Crystal	Symmetry	System	Functional	Remark	Result
non-crystalline InGaZnO₄ formed by cooling at 270 kelvin per picosecond	-	O atom (neighbours Ga at 1.77 Å (which has 4 O), Ga at 1.86 Å (4 O), In at 2.10 Å (5 O); 3.3 Å from the defect) at an O vacancy (charge +2; the missing O was bonded to 1 In and 2 Ga; nearest metals Ga at 2.1 Å, In at 2.2 Å, Ga at 2.4 Å, Zn at 3.0 Å and Ga at 3.0 Å), spectrum broadened by 1 eV, photon energies calibrated using the experimental ZnO peak	r2SCAN with a full core hole	such values missed their lab check; a learned potential made the glass; includes a lasting rearrangement of the glass	onset of the O K-edge absorption (where the cross-section reaches 0.25 Mb) 532.72 eV; centroid of the O K-edge absorption (over 528 to 548 eV) 538.87 eV; peak energy of the O K-edge absorption (1st of 2 peaks) 535.0 eV; peak energy of the O K-edge absorption (2nd of 2 peaks) 537.6 eV
amorphous phase of In-Ga-Zn-O with 2:1:1 cation stoichiometry	-	O atom (bonded to 2 In and 1 Ga; 3.85 Å from the defect) at an O vacancy holding one H (charge -1; as H on metal; the missing O was bonded to 1 In, 1 Ga and 1 Zn; nearest metals In at 2.2 Å, In at 2.6 Å, Ga at 3.3 Å, Zn at 3.6 Å and Ga at 3.8 Å)	r2SCAN	not checked against measurements; a learned potential made the glass; it may ionize in a larger cell; metals trap two of the electrons, and in HSE06 such forms are almost never as stable as charge +1; includes a lasting rearrangement of the glass; without the cell's charged background, about 0.2 eV higher per unit of positive charge; with the core hole its sign may differ	initial-state O 1s binding-energy shift (relative to its element's mean in the defect-free film) 0.00 eV; initial-state O 1s binding-energy shift (relative to the same atom without the defect) 0.18 eV
NH₂⁻ + In DEA channel of gaseous In(NH₂)	-	-	B2GP-PLYP-D3(BJ)//ωB97X-D3(BJ)	not checked against measurements	thermochemical threshold energy at 0 K 2.41 eV
isolated Ru adatom on Mo(110) whose top layer contains Ta at a fraction of 1/4	-	-	RPBE	the same calculation in r2SCAN+rVV10 missed its lab check on metal adatoms; the added element's arrangement is assumed	adsorption energy from the free atom (negative if bound) -5.781 eV
MeCHO adsorbed on Si(100)-(2×1), with one Cl on each dimer atom	-	coverage 0.85 × 10¹⁴ cm⁻², molecular state	ωB97M-V//r2SCAN+rVV10	not checked against measurements; at best metastable, as a reacted form is lower in r2SCAN+rVV10	adsorption energy (negative if bound) -0.23 eV
hydrolytic cleavage of the Si-Si bond of Si(OH)₃-SiH₃ in liquid water (cluster model for Si)	-	extra explicit H2O: 6, medium: pure water, mechanism: associative	ωB97M-V/C-PCM//B3LYP-D4	this method missed its lab check	Gibbs energy barrier at 25 °C (largest rise from the reactants or any minimum reached first) 95.0 kJ/mol; log10 of the Eyring rate per bond in s⁻¹ (25 °C, in pure water) -3.8
gaseous Co(MeCp)(CO)2	-	-	ωB97M-V//PBE0-D3(BJ)	-	ground-state spin multiplicity 1
free-standing monolayer h-BN hosting Ge at one B site beside one missing N atom	-	-	r2SCAN+rVV10+SOC	the conduction band edge is a weakly bound state; such values missed their lab check	transition level below conduction band (+2/+1) 6.77 eV; transition level below conduction band (+1/0) 4.85 eV; transition level below conduction band (0/-1) 0.96 eV
TiN(111) covered by a complete O layer continuing the N sublattice, with H on one third of the O atoms	-	reaction Ru(chd)(CO)3 → Ru(chd)(CO)2* + CO (Ru(chd)(CO)3 = tricarbonyl(1,3-cyclohexadiene)ruthenium), 0.93 nm² periodic slab, gas held at 10 Pa	transition-state theory on optB88-vdW//r2SCAN+rVV10	r2SCAN+rVV10 missed its lab check on sticking probabilities	log10 of the net rate per site in s⁻¹, ignoring competing reactions (150 °C) -7.7; log10 of the net rate per site in s⁻¹, ignoring competing reactions (250 °C) -6.2; log10 of the net rate per site in s⁻¹, ignoring competing reactions (350 °C) -5.1; log10 of the net rate per site in s⁻¹, ignoring competing reactions (450 °C) -4.3
IrAl	Pm-3m	free-standing 0.64 nm thick (110) film, 3 atomic layers, 300 K, current along [001]	r2SCAN	not checked against measurements	ballistic conductance per width (Fermi level shifted by -0.2 eV) 8.70 G₀/nm; ballistic conductance per width (Fermi level shifted by -0.1 eV) 8.82 G₀/nm; ballistic conductance per width (Fermi level shifted by +0.1 eV) 8.34 G₀/nm; ballistic conductance per width (Fermi level shifted by +0.2 eV) 8.01 G₀/nm
Heusler Cu₂ScAl	-	r2SCAN lattice parameters and atomic positions	LAK	-	mean Fermi velocity 6.69 ×10⁵ m/s
wz-Al₀.₇₅Sc₀.₂₅N with a cation-site Ga concentration of 16.7%	-	(0001) film with εxx = εyy = -3% in the film plane, one Al₂₈Sc₁₂Ga₈N₄₈ SQS supercell, all dipoles reversed together via the layered hexagonal structure	r2SCAN+rVV10	-	spontaneous polarization (half the charge switched along c) 135.6 μC/cm²; mean travel of the anions relative to the cations 1.288 Å; effective charge of an anion over its travel -2.90 e
thermal ALD of Rh on Rh(111) using Rh(Me-amd)(CO)₂ and (CH₃)₂NNH₂	-	doses: 10 Pa for 2 s then 100 Pa for 10 s, with 5 s purges, Me-amd: N,N'-dimethylacetamidinate	a mean-field microkinetic model on r2SCAN+rVV10//rev-vdW-DF2 (worse than guessing on published processes)	this model missed its lab check; the model has no sink for the precursor's carbon, so any that stays limits growth; the slab's lower magnetic state isn't used; no growth of Rh, with solid C favoured; that may be false, as this functional puts deposition too far uphill; not yet steady	net Rh growth per cycle (100 °C) 0.0060 atoms/nm²
unpassivated, adsorbate-free Si(001) surface, 2×1	-	reaction P (adatom) + Si (top layer) → P (top layer) + Si (adatom) (an adatom's exchange into the top layer), 2.36 nm² surface cell	transition-state theory on HSE06-D3(BJ)//r2SCAN+rVV10	not checked against measurements; a bare dimer is flat rather than buckled in some state; a lower path may exist; a structure isn't fully relaxed; its electronic state is in doubt; the path was followed in a higher electronic state	log10 of the rate constant of crossing the barrier in s⁻¹ (400 °C) 1.4; log10 of the rate constant of crossing the barrier in s⁻¹ (600 °C) 4.0; log10 of the rate constant of crossing the barrier in s⁻¹ (800 °C) 5.7; log10 of the rate constant of crossing the barrier in s⁻¹ (1000 °C) 6.8
polar orthorhombic (Pca21) Hf0.5Zr0.5O2 with La on 12.5% of the cation sites, Si on 6.25% of the cation sites and compensating vacancies on 3.12% of the O sites	-	stress-free, one quasi-random Hf13Zr13La4Si2O62 cell, single domain, axis 1 the long one and 3 along the polarization as counted from fluorite	r2SCAN+rVV10	not checked against measurements; functionals disagree widely	piezoelectric constant e33 0.10 C/m²
amorphous phase of In-Ga-Zn-O with 10:1:1 cation stoichiometry	-	O atom (bonded to 3 In; 3.06 Å from the defect) at an O vacancy holding one H (charge +1; as H on metal; the missing O was bonded to 2 In, 1 Ga and 1 Zn; nearest metals In at 2.1 Å, Zn at 2.2 Å, In at 2.2 Å, Ga at 2.4 Å and In at 3.6 Å)	r2SCAN	not checked against measurements; a learned potential made the glass; without the cell's charged background, about 0.2 eV higher per unit of positive charge; with the core hole its sign may differ	initial-state O 1s binding-energy shift (relative to its element's mean in the defect-free film) -0.20 eV; initial-state O 1s binding-energy shift (relative to the same atom without the defect) 0.11 eV
low-cristobalite SiO₂(101) with 4.9 single silanol groups per square nanometre	-	reaction O-SiHCl2* + NH3 → O-SiHCl(NH2)* + HCl (co-reactant's ligand exchange; following O-H* + SiHCl3 → O-SiHCl2* + HCl; the grafted Si is bonded to one O of the surface), 1.63 nm² surface cell	transition-state theory on ωB97M-V//r2SCAN+rVV10	r2SCAN+rVV10 missed its lab check on barriers; the products lie above the transition state	log10 of the rate constant of crossing the barrier in s⁻¹ (from the adsorbed state, 300 °C) 7.8; log10 of the rate constant of crossing the barrier in s⁻¹ (from the adsorbed state, 400 °C) 8.5
beta-Si₃N₄	-	Nb replacing Si (NbSi), total magnetic moment 2 μB for q = -1 and 1 μB for q = -2	r2SCAN	such barriers missed their lab check, and real ones can be far lower	classical capture barrier from the configuration-coordinate curves (electron capture at charge -1) 0.05 eV; Marcus capture barrier (electron capture at charge -1) 0.07 eV
SF₄ adsorbed on the clean, buckled-dimer Ge(100)-p(2×2) surface	-	coverage 0.78 × 10¹⁴ cm⁻², molecular state	r2SCAN+rVV10	at best metastable, as a reacted form is lower in r2SCAN+rVV10	net Bader charge on the adsorbate -0.35 e; vacuum level shift on adsorption 0.31 eV
reaction W((CH3)3CN)2(N(CH3)2)* → W((CH3)3CN)2* + N(CH3)2* on Si-terminated tetragonal WSi2(112)	-	-	harmonic transition-state theory on rev-vdW-DF2	this method missed its lab check on barriers; the barrier may be too low, as DFT didn't follow the whole path	log10 of the forward rate constant in s⁻¹ (200 °C) 10.7; log10 of the forward rate constant in s⁻¹ (300 °C) 11.2; log10 of the forward rate constant in s⁻¹ (400 °C) 11.6; log10 of the backward rate constant in s⁻¹ (300 °C, per site at unit coverages) 3.9
a-HfO₂ functionalized with OH at 6.7 groups/nm²	-	surface O atom (bonded to 3 Hf; 3.8 Å below the adsorbate-free surface's top heavy atom) beside intact adsorbed MoOCl4, adsorbate coverage of 0.84 per nm²	r2SCAN ΔSCF on r2SCAN+rVV10 geometries	its lab check passed, but had no case like this; one small patch, and a learned potential made the glass; at best metastable, as a reacted form is lower; a bond of the surface opens	core-level O 1s binding energy (from the vacuum level of the adsorbate-free surface, calibrated to one measured line) 534.48 eV; core-level O 1s binding-energy shift (relative to the substrate's own line) 0.13 eV; initial-state part of the O 1s shift (relative to the substrate's own line) 0.10 eV; final-state (screening) part of the O 1s shift (relative to the substrate's own line) 0.03 eV
the gas-phase dissociation Cu(acac)(CO) → Cu(CO) + acac	-	acac: acetylacetonato	B2GP-PLYP-D3(BJ)//ωB97X-D3(BJ)	not checked against measurements	bond dissociation energy at 0 K 4.80 eV
tetragonal Mo5Si3	I4/mcm	-	r2SCAN+SOC + Boltzmann transport	the same calculation in r2SCAN missed its lab check; the mean free path is too short for Boltzmann transport to be reliable	electron mean free path at 295 K, as ρλ over the phonon-limited resistivity (along a) 3.73 nm; electron mean free path at 295 K, as ρλ over the phonon-limited resistivity (along c) 3.59 nm; current-weighted electron mean free path at 295 K (along a) 4.15 nm; current-weighted electron mean free path at 295 K (along c) 4.10 nm
CNH* dissociation into NH* and C* on the Si-terminated NiSi₂(111) surface	-	-	harmonic transition-state theory on optB88-vdW//rev-vdW-DF2	the same calculation in rev-vdW-DF2 missed its lab check on barriers; the surface itself rearranges	log10 of the forward rate constant in s⁻¹ (200 °C) -3.8; log10 of the forward rate constant in s⁻¹ (300 °C) -0.9; log10 of the forward rate constant in s⁻¹ (400 °C) 1.1
amorphous Al₂O₃ with 7.2 F atoms/nm²	-	surface Al atom (bonded to F and 2 O, and to Cl of the adsorbate; 1.0 Å below the adsorbate-free surface's top heavy atom) beside intact adsorbed TaCl5, adsorbate coverage of 0.90 per nm²	HSE06 ΔSCF on r2SCAN+rVV10 geometries	its lab check passed, but had no case like this; one small patch, and a learned potential made the glass; the surface is metastable, as it has a lower form; a bond of the surface opens	core-level Al 2p3/2 binding-energy shift (relative to the substrate's own line) -0.29 eV
interstitial H in amorphous In-Ga oxide (In:Ga = 3:1)	-	180-atom sample no. 5, Fermi level at the conduction band minimum, against ½H2	DD-PBE0	a learned potential made the glass; not checked against measurements	formation energy at the most stable site (charge +1) -1.13 eV; formation energy at the most stable site (charge -1, counting only the hydride at -1) 0.74 eV; formation energy at the most stable site (charge -1, as a hydroxyl beside two trapped electrons) -0.12 eV
gaseous W(CO)4(CNMe)	-	name: tetracarbonyl(methyl isocyanide)tungsten	binary-encounter-Bethe (BEB) theory on Hartree-Fock orbitals with an ωB97M-V threshold	not checked against measurements; its ionization threshold is unsure; Hartree-Fock's electronic state may differ from DFT's	peak total electron-impact ionization cross section 22.7 Å²; electron energy at the peak of the ionization cross section 82 eV
rutile-type TiO₂ with 2 Zr substituted for Ti per 8 formula units	-	single SQS, zero stress, space group P1, ideal rutile axes with a ≤ b	PBEsol	not checked against measurements; the cell is polar, so this may be a frozen ferroelectric's response; undoped rutile TiO2 comes out much too soft; includes local shifts around the defects	ionic polarization from formal charges 10.9 μC/cm²
amorphous phase of In-Ga-Zn-O with 3:1:2 cation stoichiometry	-	O atom (bonded to 2 In and 1 Zn at 1.94 to 2.18 Å), defect-free, melt-quenched sample 4	r2SCAN with semicore states	such values missed their lab check; a learned potential made the glass	quadrupole coupling C_Q of ¹⁷O 2.39 MHz
LaPdHg	P-62m	r2SCAN structure	LAK + Boltzmann transport with a constant relaxation time	the same calculation in r2SCAN missed its lab check on Hall coefficients for a constant mean free path	ordinary weak-field Hall coefficient at 295 K (negative if electron-like) (field along a) -3.07 ×10⁻¹⁰ m³/C; ordinary weak-field Hall coefficient at 295 K (negative if electron-like) (field along c) 0.312 ×10⁻¹⁰ m³/C; ordinary weak-field Hall coefficient at 295 K (negative if electron-like) (averaged over directions) -1.95 ×10⁻¹⁰ m³/C
amorphous phase of In-Ga-Zn-O with 2:1:2 cation stoichiometry	-	O atom (neighbours In at 2.06 Å (which has 4 O), In at 2.09 Å (5 O), In at 2.25 Å (6 O), In at 2.54 Å (7 O); 2.5 Å from the defect) at an O vacancy holding one H (charge +1; as H on metal; the missing O was bonded to 3 In; nearest metals In at 2.1 Å, In at 2.1 Å, In at 2.6 Å, In at 3.3 Å and Zn at 3.5 Å)	LAK on r2SCAN geometries	such values missed their lab check; a learned potential made the glass	quadrupole coupling C_Q of ¹⁷O 2.65 MHz; field-gradient asymmetry η 0.43
I_Co in FM Co(0001) (site depth 1.9 Å)	-	-	rev-vdW-DF2	this method missed its lab check on pure metals	substitution energy (I taken from gaseous HI minus ½ H2, Co returned to ferromagnetic solid Co) 3.09 eV; segregation energy (from the like site 4.0 Å deep, negative if this site is favored) 0.28 eV